DFT results

r2SCAN gives YHf<sub>3</sub>N<sub>3</sub> (No. 191) a magnetic moment per atom of 0.06 μB per atom.
r2SCAN gives AlHf2O3 (P1) a formation enthalpy of -2.87 eV per atom.
r2SCAN gives LaNi<sub>3</sub>Tc<sub>4</sub>O<sub>12</sub> (No. 204) a formation enthalpy of -1.71 eV per atom.
r2SCAN+rVV10 gives BaCa<sub>4</sub>Te<sub>5</sub> (No. 166) a magnetic moment per atom of 0.00 μB per atom.
r2SCAN+rVV10 predicts that YC (No. 56) has a formation enthalpy of -0.44 eV per atom.
r2SCAN+rVV10 predicts that MnZr<sub>3</sub>N<sub>5</sub> (No. 12) has a magnetic moment per atom of 0.00 μB per atom.
r2SCAN gives Zr<sub>3</sub>Ti<sub>2</sub>Mn<sub>3</sub> (No. 191) a formation enthalpy of -0.08 eV per atom.
r2SCAN predicts that SrGaS<sub>3</sub> (No. 14) has a magnetic moment per atom of 0.00 μB per atom.
r2SCAN gives Ta<sub>2</sub>MnIr<sub>3</sub>GaGe<sub>2</sub> (No. 156) a B<sub>0</sub> of 181 GPa.
r2SCAN predicts that Ca<sub>4</sub>O<sub>3</sub> (No. 129) (remark: the magnetic order is undecided) has a largest site-resolved magnetic moment of 0.09 μ_B, a spontaneous magnetization of 0.02 T and an abs(P(E<sub>F</sub>)) of 46 %.
r2SCAN gives the Cs<sub>2</sub>MgGe<sub>4</sub>(1 1 0) surface (No. 63) a valence band maximum below the vacuum level of 2.53 eV.
r2SCAN+rVV10 predicts that K<sub>2</sub>Mg<sub>3</sub>SiAs<sub>4</sub> (No. 21) has an elastic shear modulus of 15 GPa and a tensile modulus of 38 GPa.
r2SCAN predicts that Sc6Ga2B (Fm-3m) has a B<sub>0</sub> of 72 GPa.
r2SCAN gives Sc<sub>3</sub>AlO<sub>6</sub> (No. 148) a formation enthalpy of -3.72 eV per atom.
r2SCAN gives Mn2Pt (Cmcm) a B<sub>0</sub> of 137 GPa.
r2SCAN+rVV10 gives YBiCoS<sub>5</sub> (No. 2) a computed bandgap energy of 0.50 eV.